We ran r2SCAN meta-GGA on PtAl2 (Fm-3m) (fluorite-type structure, in compression along [100], other stresses relaxed) and found that its tensile modulus at low strain is 100 GPa.
When the reaction O-H* + GaCl3 → O-GaCl2* + HCl (first ligand exchange) on hydroxylated bixbyite In2O3(111), with 3.4 bridging OH per nm² (1.78 nm² cell) is calculated with HSE06-D3(BJ)//r²SCAN+rVV10 (remark: r2SCAN+rVV10 missed its lab check on barriers; other bonds change too; the saddle covers only part of the step), the activation barrier from the adsorbed state is 1.46 eV, the TS energy vs. separated reactants is -1.36 eV, the backward barrier from an intermediate is 1.55 eV and the max(Ej − Ei) over all states i and later states j of the reaction path, including the desorbed state is 1.64 eV.
When a Mo–Cl defect pair (Mo_W–Cl_S) in tungstenite (tungsten(IV) sulfide) (P63/mmc, no. 194) (2H polytype, at the measured lattice, charge +1) is calculated with r2SCAN meta-GGA, the average partial charge from Bader analysis of 3 sulfur atoms 2.5 Å away from the defect center is -0.65 e, the average partial charge from Bader analysis of 2 tungsten atoms 2.6 Å away from the defect center is 1.36 e, the average partial charge from Bader analysis of 2 tungsten atoms 3.4 Å away from the defect center is 1.36 e, the average partial charge from Bader analysis of 3 sulfur atoms 3.4 Å away from the defect center is -0.64 e, the average partial charge from Bader analysis of 2 tungsten atoms 4.0 Å away from the defect center is 1.37 e and the average partial charge from Bader analysis of 4 sulfur atoms 4.1 Å away from the defect center is -0.66 e.
We ran LDA on r²SCAN+rVV10 geometries on a free-standing (001) film of 6 cation layers cut from tetragonal (P42/nmc) Hf0.5Zr0.5O2 (indexed on a 3.6 × 3.6 × 5.2 Å cell, Hf and Zr in alternate planes, at +1.5% biaxial strain, bare) (remark: not checked against measurements) and found that its bulk energy difference ΔE (equally strained parent crystal minus unstrained monoclinic P21/c) is 142.4 meV per cation.